First-principles data

Calculations on monoclinic HfTi5Sn2O (space group #8) with PBEsol yield a computed band gap of 0.0 eV.